Computed values

## a-InGaZnO4 model prepared by cooling at 3 K/ps, Zn atom (bonded to 4 O; 3.61 Å from the defect) at an O vacancy (charge 0; the missing O was bonded to 2 Ga and 1 Zn; nearest metals Ga at 1.4 Å, Zn at 1.4 Å, Ga at 2.1 Å, Zn at 3.5 Å and Zn at 3.6 Å)
HSE06 on r2SCAN geometries results
remark: such values missed their lab check; a learned potential made the glass
C_Q (e²qQ/h) of ⁶⁷Zn: 27.2 MHz